First-principles data

Crystal  Space group  Case  Theory  Remark  Result
epsilon-NTa  P6̄2m, no. 189  neutral V_Ta (3-fold site), supercell of 36 atoms  DFT-PBEsol  -  electronic density of states near the Fermi level (within about 0.4 eV) 0.212 states/eV per atom
AlB2-type B₂Mg  P6/mmm, no. 191  -  DFT-PBE  -  electronic density of states near the Fermi level (within about 0.4 eV) 0.217 states/eV per atom
monoclinic CMoN₂Ta₂  Pm, no. 6  -  DFT-PBEsol  -  electronic density of states near the Fermi level (within about 0.4 eV) 0.195 states/eV per atom
orthorhombic cobalt boride CoB  Pnma, no. 62  -  DFT (r2SCAN)  doubtful: the average over energy may be far from the value at the Fermi level itself, and can even change the other way  electronic density of states near the Fermi level (within about 0.4 eV) 0.278 states/eV per atom
monoclinic GeIrPtSi  Pm, no. 6  Zn_Pt (10-fold site), doped with 12.5% zinc, biaxially strained by -1.5% in the ordered crystal's own (001) plane  vdW-DF-C09  -  electronic density of states near the Fermi level (within about 0.4 eV) 0.229 states/eV per atom
cubic intermetallic Ni₇Pt  Fm3̄m, no. 225  -  WC  -  electronic density of states near the Fermi level (within about 0.4 eV) 1.538 states/eV per atom; spin polarization near the Fermi level -62.09 %; maximum local spin moment 0.802 μB
rhombohedral intermetallic TlIn  R3̄m, no. 166  Cd_Tl, 12.5% Cd doping  WC  -  electronic density of states near the Fermi level (within about 0.4 eV) 0.460 states/eV per atom
cubic lanthanum boride LaB₆  Pm3̄m, no. 221  -  DFT-PBE  doubtful  electronic density of states near the Fermi level (within about 0.4 eV) 0.131 states/eV per atom